Computed values

| Compound | Space group | System | Method | Remark | Result | experimental value |
|---|---|---|---|---|---|---|
| C₃NH₅Br | - | freestanding sheet | DFT (PBEsol) | - | electron affinity 2.6 eV | - |
| TiSn₃O₈ | Immm | -1% biaxial strain parallel to (001) | rigid-ion Morse (force field) | - | energy relative to the unstrained cell 3.941 meV/atom; mean in-plane stress, positive in tension -5.588 GPa | - |
| Mg₅Be₂Se₃Te₄ | R3m | - | PET-OMat-S+D3(BJ) (machine-learned potential) | - | lowest optical phonon at the zone centre (negative if imaginary) 15.69 cm⁻¹ | - |
| RbY₂TlSe₄ | P-6m2 | - | DFT (PBEsol) | - | volume 29 Å³/atom | - |
| Nb₁₂O₂₉ | C2/m | +1.6% biaxial strain parallel to (100) | SevenNet-l3i5 (machine-learned potential) | - | energy relative to the unstrained cell 5.352 meV/atom; mean in-plane stress, positive in tension 3.628 GPa | - |
| Ag2Al2S2TeSe | P1 | P1 order with 50% unlike pairs | DFT (PBEsol) | - | energy relative to the P1 order with 67% unlike pairs 145.9 meV/atom | - |
| La₃CuTiSe₇ | P6₃ | - | PET-OMat-S (machine-learned potential) | without LO-TO splitting | top optical phonon 338 cm-1 | - |
| AlSeCl | Pmmn | pressurized to 1.5 GPa | r²SCAN+D3(BJ) | - | volume 20 Å³/atom | - |
| NbV₂Ge₆ | C222 | -1.5% biaxial strain parallel to (010) | r2SCAN meta-GGA | - | longest distance from V to its first shell of neighbours 2.841 Å; strain normal to the (010) plane 0.763 % | - |
| Sn3SiS4Se4 | P2/m | +0.75% biaxial strain in the (100) plane | mBJ | - | mean electron mass 0.47 m_e | - |
| NiSn₄ | P3₁21 | - | BEEF-vdW | - | energy of formation 0.0 eV/atom | - |
| La₃Y₃Pd₈ | R3 | - | rVV10+SOC | doubtful: it includes the strain energy of another functional's geometry | energy of formation -0.9 eV/atom | - |
| YAgSe₂ | P-42₁m | - | HSE06 hybrid DFT | - | calculated band gap 1.9 eV | - |
| Ag2CdSiSeTe3 | P1 | P1 order with 42% unlike pairs | PET-OMAD-S (machine-learned potential) | - | bulk modulus 47 GPa | - |
| N | C222₁ | pressurized to 1 GPa | HSE06+BSE | - | binding energy of the lowest direct exciton 5.883 eV; energy of the lowest bright exciton 7.643 eV; onset of strong absorption (10 per μm) 7.584 eV; reflectance at 589 nm 3.379 %; refractive index at 589 nm 1.450 | N2 (solid) at ambient pressure: refractive index 1.22 (4 K) |
| Ba₂MnMoO₆ | P4/mmm | - | r²SCAN+rVV10 | - | net moment 0.4 μB/atom | - |
| Co₂GaGe | Fm-3m | - | WC | - | density of states within about 0.2 eV of the Fermi level 0.404 states/eV per atom; mean Fermi velocity 4.655 10⁵ m/s; spin polarisation near the Fermi level 31.23 %; largest spin moment on one atom 0.604 μB; magnetocrystalline anisotropy (positive for an easy axis) 0.000 meV/atom; magnetocrystalline anisotropy per volume (positive for an easy axis) 0.000 MJ/m³ | - |
| ZnIn₄P₄Se | R3m | (0001) plane strained biaxially by +2.4%, remaining dimensions unchanged | HSE06 hybrid DFT | doubtful: the k-mesh, or the interpolation on it, may be too coarse | calculated smallest direct gap 1.165 eV | - |
| SrYF₅ | C2/c | - | DFT (PBEsol) | - | volume 13 Å³/atom | - |
| PbZn4S3Se2 | Imm2 | - | DFT (PBEsol) | - | calculated smallest direct gap 1.500 eV | - |
| Ga₂B₂N₃As | P3m1 | - | mBEEF | - | reflectance at 589 nm 73.36 %; refractive index at 589 nm 0.697; extinction coefficient at 589 nm 2.753; refractive index at 193 nm 1.459; extinction coefficient at 193 nm 1.931 | - |
| TiSSe | I2₁2₁2₁ | under uniaxial strain of +2% in the [010] direction | GW (G₀W₀@PBE) | - | calculated band gap 2.2 eV | - |
| CaS₂C₂O₆F₆ | R-3 | - | evGW@r²SCAN | - | calculated smallest direct gap 11.47 eV | - |
| FeAlSn | I4mm | - | DFT (PBEsol) | - | bulk modulus 128 GPa | - |
| α-Cr | - | -1% biaxial strain parallel to (001) | DFT-LDA | - | density of states within about 0.2 eV of the Fermi level 0.675 states/eV per atom; mean Fermi velocity 5.600 10⁵ m/s; energy relative to the unstrained cell 4.402 meV/atom; mean in-plane stress, positive in tension -6.569 GPa | - |
| Ba₅AuZn₄ | P4/mmm | under uniaxial strain of +1.5% in the [100] direction | r2SCAN meta-GGA | - | lattice constant c 20.46 Å; density 5.652 g/cm³; mean distance to the nearest neighbour 3.507 Å; shortest distance from Au to its first shell of neighbours 3.476 Å; longest distance from Au to its first shell of neighbours 3.476 Å; mean transverse strain -0.395 % | - |
| C₂H₃AuClN | P2₁/m | pressurized to 1.5 GPa | GW (G₀W₀@r²SCAN) | - | calculated smallest direct gap 5.436 eV | - |
| CoPtNi₂Si₄ | I4mm | +1.2% biaxial strain parallel to (001) | r2SCAN meta-GGA | - | volume 12 Å³/atom | - |
| CeCo₃B₂ | P6/mmm | (0001) plane strained biaxially by +3%, remaining dimensions unchanged | DFT (PBEsol) | - | density of states within about 0.2 eV of the Fermi level 0.677 states/eV per atom; energy relative to the unstrained cell 29.01 meV/atom; mean in-plane stress, positive in tension 13.47 GPa | - |
| Mn₅Fe₂Ni₇ | P4/mmm | - | DFT (PBEsol) | - | lattice constant a 2.923 Å; lattice constant c 18.98 Å; density 8.159 g/cm³; mean distance to the nearest neighbour 2.467 Å | - |
| Mg2ScVO6 | R3 | - | HSE06 hybrid DFT | - | mean electron mass 3.45 m_e | - |
| Na₂ZrF₆ | P-31m | - | r2SCAN meta-GGA | - | energy of formation -3.6 eV/atom | - |